Calculated properties

At the r²SCAN+rVV10 with HSE06 band edges level, the point defect K$_\text{i}$ in cubic aluminum antimonide (using elemental reference phases for the atomic chemical potentials) (remark: a lower state may be missing; not checked against measurements) shows a defect formation energy at mid-gap of 1.34 eV and a q minimizing the formation energy E$_{f}$(q) at E$_{F}$ = E$_{g}$/2 above the VBM of 1 e. At the r²SCAN+rVV10 with HSE06 band edges level, the point defect Li$_\text{i}$ in 3R-molybdenum disulfide (using elemental reference phases for the atomic chemical potentials) (remark: a lower state may be missing; not checked against measurements) shows a defect formation energy at mid-gap of -1.28 eV and a q minimizing the formation energy E$_{f}$(q) at E$_{F}$ = E$_{g}$/2 above the VBM of 1 e. According to rev-vdW-DF2 with HSE06 band edges, Ge on Al's site in GaAl3P4 (P-43m) (an ordered alloy, with the pure elements as reservoirs) (remark: not checked against measurements) has a defect formation energy at mid-gap of 1.35 eV and a q minimizing the formation energy E$_{f}$(q) at E$_{F}$ = E$_{g}$/2 above the VBM of 1 e. According to HSE06, the point defect N$_\text{Se}$ in rhombohedral bismuth selenide (at the 6c position, 3 × Bi at ⟨d⟩ = 2.85 Å, Δμ = 0 for every species exchanged, relative to its elemental phase) (remark: not checked against measurements) has a defect formation energy at mid-gap of 3.11 eV, a q minimizing the formation energy E$_{f}$(q) at E$_{F}$ = E$_{g}$/2 above the VBM of -1 e and a defect formation energy of the -1 charge state for E$_{F}$ at the valence band edge of 3.53 eV. According to HSE06, the point defect P$_\text{Mg}$ in ordered Mg$_{0.25}$Zn$_{0.75}$Se (P$\bar{4}$3m) (ordered compound, μ$_{i}$ set to the pure elements) (remark: not checked against measurements) has a defect formation energy at mid-gap of 4.71 eV, a q minimizing the formation energy E$_{f}$(q) at E$_{F}$ = E$_{g}$/2 above the VBM of 1 e, a defect formation energy of the +3 charge state for E$_{F}$ at the valence band edge of 2.14 eV, a defect formation energy of the +2 charge state for E$_{F}$ at the valence band edge of 2.71 eV, a defect formation energy of the +1 charge state for E$_{F}$ at the valence band edge of 3.39 eV and a defect formation energy of the 0 charge state for E$_{F}$ at the valence band edge of 5.15 eV. At the HSE06 level, the point defect Sc$_\text{Pb}$ in tetragonal lead titanate (using elemental reference phases for the atomic chemical potentials) (remark: a hybrid suits this metal reservoir poorly; not checked against measurements) shows a defect formation energy at mid-gap of -5.40 eV, a q minimizing the formation energy E$_{f}$(q) at E$_{F}$ = E$_{g}$/2 above the VBM of 1 e, a defect formation energy of the +1 charge state for E$_{F}$ at the valence band edge of -6.96 eV and a defect formation energy of the 0 charge state for E$_{F}$ at the valence band edge of -4.01 eV. According to r²SCAN+rVV10 with HSE06 band edges, the point defect B$_\text{Te}$ in Bi$_{3}$SbTe$_{6}$ (R$\bar{3}$m) (chemically ordered alloy, 3a site, 6 Bi neighbors, mean bond length 3.26 Å, elemental reservoirs) (remark: not checked against measurements) has a defect formation energy at mid-gap of 4.14 eV and a q minimizing the formation energy E$_{f}$(q) at E$_{F}$ = E$_{g}$/2 above the VBM of -3 e. At the rev-vdW-DF2 with HSE06 band edges level, the point defect Nb$_\text{Y}$ in rhombohedral yttrium oxyfluoride (R$\bar{3}$m) (using elemental reference phases for the atomic chemical potentials) (remark: not checked against measurements) shows a defect formation energy at mid-gap of 3.81 eV and a q minimizing the formation energy E$_{f}$(q) at E$_{F}$ = E$_{g}$/2 above the VBM of 2 e. At the rev-vdW-DF2 with HSE06 band edges level, the point defect I$_\text{Se}$ in ordered GeSe$_{0.75}$S$_{0.25}$ (P$\bar{1}$) (ordered alloy, Wyckoff position 2i, CN = 3 (Ge), d$_{avg}$ = 2.57 Å, Δμ = 0 relative to the pure elements) (remark: not checked against measurements) shows a defect formation energy at mid-gap of 0.80 eV and a q minimizing the formation energy E$_{f}$(q) at E$_{F}$ = E$_{g}$/2 above the VBM of 1 e. According to HSE06, the point defect Cu$_\text{i}$ in ordered Ga$_{0.875}$Al$_{0.125}$As (F$\bar{4}$3m) (ordered compound, μ$_{i}$ set to the pure elements) (remark: a lower state may be missing; not checked against measurements) has a defect formation energy at mid-gap of 1.33 eV, a q minimizing the formation energy E$_{f}$(q) at E$_{F}$ = E$_{g}$/2 above the VBM of 1 e and a defect formation energy of the +1 charge state for E$_{F}$ at the valence band edge of 0.59 eV. At the r²SCAN+rVV10 with HSE06 band edges level, the point defect Be$_\text{Zn}$ in ordered Mg$_{0.5}$Zn$_{0.5}$Se (P$\bar{4}$m2) (ordered compound, μ$_{i}$ set to the pure elements) (remark: not checked against measurements) shows a defect formation energy at mid-gap of 0.03 eV and a q minimizing the formation energy E$_{f}$(q) at E$_{F}$ = E$_{g}$/2 above the VBM of 0.00 e. According to r²SCAN+rVV10 with HSE06 band edges, the point defect K$_\text{i}$ in alpha-molybdenum ditelluride (using elemental reference phases for the atomic chemical potentials) (remark: a lower state may be missing; not converged with the cell's size; not checked against measurements) has a defect formation energy at mid-gap of 0.84 eV and a q minimizing the formation energy E$_{f}$(q) at E$_{F}$ = E$_{g}$/2 above the VBM of 1 e. At the HSE06 level, the point defect Se$_\text{P}$ in ordered Ga$_{0.75}$Al$_{0.25}$P (P$\bar{4}$3m) (ordered compound, μ$_{i}$ set to the pure elements) (remark: not checked against measurements) shows a defect formation energy at mid-gap of -0.03 eV, a q minimizing the formation energy E$_{f}$(q) at E$_{F}$ = E$_{g}$/2 above the VBM of 1 e, a defect formation energy of the +1 charge state for E$_{F}$ at the valence band edge of -1.17 eV and a defect formation energy of the 0 charge state for E$_{F}$ at the valence band edge of 0.97 eV. According to r²SCAN+rVV10 with HSE06 band edges, the point defect Li$_\text{Al}$ in ordered AlSb$_{0.5}$As$_{0.5}$ (P$\bar{4}$m2) (ordered compound, μ$_{i}$ set to the pure elements) (remark: not checked against measurements) has a defect formation energy at mid-gap of 1.01 eV and a q minimizing the formation energy E$_{f}$(q) at E$_{F}$ = E$_{g}$/2 above the VBM of -1 e. At the HSE06 level, interstitial Ta in cristobalite-like GeSe2 (I-42d) (with the pure elements as reservoirs) (remark: a lower state may be missing; a hybrid suits this metal reservoir poorly; not checked against measurements) shows a defect formation energy at mid-gap of 1.53 eV, a q minimizing the formation energy E$_{f}$(q) at E$_{F}$ = E$_{g}$/2 above the VBM of 1 e, a defect formation energy of the +3 charge state for E$_{F}$ at the valence band edge of -1.09 eV, a defect formation energy of the +2 charge state for E$_{F}$ at the valence band edge of -0.80 eV, a defect formation energy of the +1 charge state for E$_{F}$ at the valence band edge of 0.31 eV and a defect formation energy of the 0 charge state for E$_{F}$ at the valence band edge of 1.62 eV. According to rev-vdW-DF2 with HSE06 band edges, the point defect P$_\text{La}$ in rhombohedral lanthanum aluminate (R$\bar{3}$c) (using elemental reference phases for the atomic chemical potentials) (remark: not checked against measurements) has a defect formation energy at mid-gap of 7.46 eV and a q minimizing the formation energy E$_{f}$(q) at E$_{F}$ = E$_{g}$/2 above the VBM of 0.00 e. At the r²SCAN with HSE06 band edges level, Co on Y's site in YAG (Y3Al5O12) (Ia-3d) (with the pure elements as reservoirs) (remark: not checked against measurements) shows a defect formation energy at mid-gap of 7.89 eV and a q minimizing the formation energy E$_{f}$(q) at E$_{F}$ = E$_{g}$/2 above the VBM of -1 e. At the r²SCAN with HSE06 band edges level, Ag on Nb's site in B-Nb2O5 (C2/c) (with the pure elements as reservoirs) (remark: not checked against measurements) shows a defect formation energy at mid-gap of 11.81 eV and a q minimizing the formation energy E$_{f}$(q) at E$_{F}$ = E$_{g}$/2 above the VBM of -2 e. At the HSE06 level, P on Mg's site in MgZn7Se8 (F-43m) (an ordered alloy, with the pure elements as reservoirs) (remark: not checked against measurements) shows a defect formation energy at mid-gap of 4.68 eV, a q minimizing the formation energy E$_{f}$(q) at E$_{F}$ = E$_{g}$/2 above the VBM of 1 e, a defect formation energy of the +3 charge state for E$_{F}$ at the valence band edge of 2.35 eV, a defect formation energy of the +2 charge state for E$_{F}$ at the valence band edge of 2.86 eV, a defect formation energy of the +1 charge state for E$_{F}$ at the valence band edge of 3.44 eV and a defect formation energy of the 0 charge state for E$_{F}$ at the valence band edge of 5.13 eV. According to HSE06, the point defect Se$_\text{Te}$ in BiSbTe$_{3}$ (P2/m) (ordered alloy, 1e, first shell of 2 Sb and 4 Bi at 3.23 Å on average, atoms exchanged with elemental reservoirs) (remark: an unsure finite-size correction; not checked against measurements) has a defect formation energy at mid-gap of -0.21 eV, a q minimizing the formation energy E$_{f}$(q) at E$_{F}$ = E$_{g}$/2 above the VBM of 0.00 e and a defect formation energy of the 0 charge state for E$_{F}$ at the valence band edge of -0.21 eV. According to r²SCAN with HSE06 band edges, the point defect Zn$_\text{Al}$ in ordered In$_{0.5}$Al$_{0.5}$P (P$\bar{4}$m2) (using elemental reference phases for the atomic chemical potentials) (remark: not checked against measurements) has a defect formation energy at mid-gap of 0.87 eV and a q minimizing the formation energy E$_{f}$(q) at E$_{F}$ = E$_{g}$/2 above the VBM of -1 e. According to rev-vdW-DF2 with HSE06 band edges, the point defect Br$_\text{P}$ in ordered In$_{0.25}$Al$_{0.75}$P (P$\bar{4}$3m) (ordered compound, μ$_{i}$ set to the pure elements) (remark: not checked against measurements) has a defect formation energy at mid-gap of 1.22 eV and a q minimizing the formation energy E$_{f}$(q) at E$_{F}$ = E$_{g}$/2 above the VBM of 2 e. At the rev-vdW-DF2 with HSE06 band edges level, La on Ga's site in luzonite Ga3AlAs4 (P-43m) (an ordered alloy, with the pure elements as reservoirs) (remark: not converged with the cell's size; not checked against measurements) shows a defect formation energy at mid-gap of 0.44 eV and a q minimizing the formation energy E$_{f}$(q) at E$_{F}$ = E$_{g}$/2 above the VBM of 0.00 e. According to r²SCAN+rVV10 with HSE06 band edges, the point defect C$_\text{S}$ in galena (lead sulfide) (using elemental reference phases for the atomic chemical potentials) (remark: not checked against measurements) has a defect formation energy at mid-gap of 5.33 eV and a q minimizing the formation energy E$_{f}$(q) at E$_{F}$ = E$_{g}$/2 above the VBM of -2 e. According to rev-vdW-DF2 with HSE06 band edges, As on S's site in Ge4SeS3 (P-1) (an ordered alloy, on the 2i site with 3 Ge neighbours at a mean 2.44 Å, with the pure elements as reservoirs) (remark: not checked against measurements) has a defect formation energy at mid-gap of 1.04 eV and a q minimizing the formation energy E$_{f}$(q) at E$_{F}$ = E$_{g}$/2 above the VBM of -1 e. At the r²SCAN+rVV10 with HSE06 band edges level, the point defect Sc$_\text{Ga}$ in ordered Ga$_{0.5}$Al$_{0.5}$Sb (P$\bar{4}$m2) (ordered compound, μ$_{i}$ set to the pure elements) (remark: not checked against measurements) shows a defect formation energy at mid-gap of -0.32 eV and a q minimizing the formation energy E$_{f}$(q) at E$_{F}$ = E$_{g}$/2 above the VBM of 0.00 e. According to r²SCAN+rVV10 with HSE06 band edges, the point defect K$_\text{As}$ in monoclinic arsenic triselenide (4e site, 3 × Se at avg. 2.42 Å, all Δμ = 0 vs. the pure elements) (remark: not checked against measurements) has a defect formation energy at mid-gap of -1.18 eV and a q minimizing the formation energy E$_{f}$(q) at E$_{F}$ = E$_{g}$/2 above the VBM of 0.00 e. According to HSE06, the point defect Li$_\text{Al}$ in magnesium aluminate spinel (using elemental reference phases for the atomic chemical potentials) (remark: not checked against measurements) has a defect formation energy at mid-gap of 4.43 eV, a q minimizing the formation energy E$_{f}$(q) at E$_{F}$ = E$_{g}$/2 above the VBM of -2 e, a defect formation energy of the +1 charge state for E$_{F}$ at the valence band edge of 7.54 eV, a defect formation energy of the 0 charge state for E$_{F}$ at the valence band edge of 8.32 eV, a defect formation energy of the -1 charge state for E$_{F}$ at the valence band edge of 9.81 eV and a defect formation energy of the -2 charge state for E$_{F}$ at the valence band edge of 11.62 eV. According to rev-vdW-DF2 with HSE06 band edges, the point defect Ba$_\text{La}$ in A-type lanthanum oxide (using elemental reference phases for the atomic chemical potentials) (remark: not checked against measurements) has a defect formation energy at mid-gap of 2.24 eV and a q minimizing the formation energy E$_{f}$(q) at E$_{F}$ = E$_{g}$/2 above the VBM of -1 e. According to HSE06, the point defect Sr$_\text{Hf}$ in zircon-type hafnium silicate (using elemental reference phases for the atomic chemical potentials) (remark: a hybrid suits this metal reservoir poorly; not checked against measurements) has a defect formation energy at mid-gap of 4.32 eV, a q minimizing the formation energy E$_{f}$(q) at E$_{F}$ = E$_{g}$/2 above the VBM of -2 e, a defect formation energy of the 0 charge state for E$_{F}$ at the valence band edge of 9.78 eV and a defect formation energy of the -2 charge state for E$_{F}$ at the valence band edge of 11.57 eV. At the rev-vdW-DF2 with HSE06 band edges level, the point defect Au$_\text{i}$ in cubic dysprosium oxide (using elemental reference phases for the atomic chemical potentials) (remark: a lower state may be missing; the guest's 4f shell is frozen; not checked against measurements) shows a defect formation energy at mid-gap of 4.07 eV and a q minimizing the formation energy E$_{f}$(q) at E$_{F}$ = E$_{g}$/2 above the VBM of 1 e. At the HSE06 level, the point defect Bi$_\text{Cd}$ in ordered Mg$_{0.75}$Cd$_{0.25}$Te (P$\bar{4}$3m) (ordered compound, μ$_{i}$ set to the pure elements) (remark: not checked against measurements) shows a defect formation energy at mid-gap of 1.76 eV, a q minimizing the formation energy E$_{f}$(q) at E$_{F}$ = E$_{g}$/2 above the VBM of 1 e, a defect formation energy of the +1 charge state for E$_{F}$ at the valence band edge of 0.39 eV, a defect formation energy of the 0 charge state for E$_{F}$ at the valence band edge of 2.23 eV and a defect formation energy of the -1 charge state for E$_{F}$ at the valence band edge of 4.45 eV.